ScNiF6 (R-3) (at 3 GPa) was studied in PBEsol (remark: doubtful), where its V/N equals 11.5 Å³/atom.
AlPd5 (C2/m) was studied in HSE06, where its V/N equals 14.6 Å³/atom.
Within HSE06+D3(BJ), C5P4 (R3c) is found to have a V/N of 20.6 Å³/atom.
AuLiBa2As2 (P-6m2) was studied in PBEsol, where its V/N equals 26.3 Å³/atom.